Simulation summary

When PbSrSO6 [P312, #149] is calculated with PBEsol+D3(BJ), the heat of formation is -1.54 eV atom⁻¹. When stannite Cu2CdSnSe4 [I-42m] is calculated with r2SCAN, the frequency of the lowest Γ-point optical mode (negative values denote imaginary frequencies) is 47.89 1/cm, the lattice thermal conductivity at room temperature, averaged over x, y and z is 5.503 W/mK, the κ_lat ⊥ c at room temperature is 5.721 W/mK, the c-axis κ_lat at room temperature is 5.066 W/mK and the average lattice thermal conductivity of the isotopically pure crystal at room temperature is 5.554 W/mK. When Cu2CdSnSe4 (I-42m) is measured, the thermal conductivity is 1.01 W/(m K) (stannite, 298 K).